First-principles data

r²SCAN run on vysotskite (palladium(II) sulfide), (121) face finished: surface energy = 0.88 J/m2